Calculated properties

FeMg₃Te₄ (P4̄m2, No. 115) (biaxially strained by +2.4% in the (110) plane) was studied in MACE-MPA-0 (machine-learned potential), where its E(ε) − E(0) equals 4.813 meV per atom and its average of the two in-plane principal stresses (tension taken as positive) equals 0.972 GPa.

Within PW91, RuHfSi₄ (Amm2, No. 38) (P = 4 GPa) is found to have a volume of 14.6 Å³/atom.

Within DFT (PBEsol), MnCoPtPd (Pmm2) (remark: doubtful: it includes the strain energy of another functional's geometry) is found to have an enthalpy of formation of -0.11 eV per atom.

Within DFT (PBEsol), MgNi (Pm3̄m, No. 221) (remark: doubtful) is found to have a Fermi-surface average of vF of 4.832 10⁵ m/s.

Within PBE+D3(BJ), Mo₂SeTe₃ (P3m1, No. 156) (biaxially strained by -2.25% in the (0001) plane) is found to have a (0001) out-of-plane strain of 1.024 %.

Bi (P63/mmc) was studied in DFT (PBE), where its ρ equals 10.95 g/cm^3, its average nearest-neighbor distance equals 3.485 Å, its lattice parameter a equals 3.485 Å, its unit cell dimension c equals 6.027 Å and its shortest Bi–X distance (X any atom) equals 3.485 Å. Measurements on Bi (R-3m) find a density of 9747 kg/m³.

MnO (P4₂/mmc, No. 131) (with the lattice vectors of CuO) was studied in DFT (LDA), where its magnetization M equals 1.48 Bohr magnetons per atom.

Ga₃Au₃Hf₂ (Amm2, No. 38) (-2.4% axial strain in the [001] direction) was studied in DFT (PBEsol), where its longest Ga–X distance (X = first-shell neighbor) equals 3.223 Å and its average lateral strain equals 1.001 %.

Within DFT (PBEsol), AlAgPtRu₂ (I4mm, No. 107) (+4.5% axial strain in the [110] direction) is found to have a volume of 14.5 Å³/atom.

Within DFT (r2SCAN), ZnGeTi₂O₆ (R3, No. 146) is found to have a lowest zone-center optical phonon frequency (negative if imaginary) of 66.45 cm⁻¹.

Within EAM (force field), Al₂CuCo (R3m, No. 160) (remark: doubtful: it relaxed to a cell whose proportions differ from the given one's by over 8%) is found to have a volume of 14.0 Å³/atom.

Within DFT (r2SCAN), Al₄In₂Sb₃As₃ (Cm, No. 8) is found to have a volume of 27.7 Å³/atom.